Calculated properties

| crystal | symmetry | method | ωp [eV] | r.m.s. Fermi speed [×10⁵ m/s] | resistivity–mean free path product (ρλ) [×10⁻¹⁶ Ω m²] | ωp,min [eV] | largest intraband plasma frequency [eV] | ρλ along the most favorable axis [×10⁻¹⁶ Ω m²] |
|---|---|---|---|---|---|---|---|---|
| VWIr2 | Cmmm | r²SCAN | 6.75 | 5.86 | 6.99 | 6.31 | 7.05 | 6.13 |
| Pd5Sb | C2/m | r²SCAN | 4.22 | 4.88 | 14.1 | 4.06 | 4.46 | 12.7 |
| Ti4Zn2In5 | P2/m | r²SCAN | 1.83 | 2.84 | 45.7 | 1.38 | 2.38 | 30.2 |
| YCoGa2 | Cmmm | r²SCAN | 1.99 | 2.41 | 32.8 | 1.36 | 2.67 | 19.9 |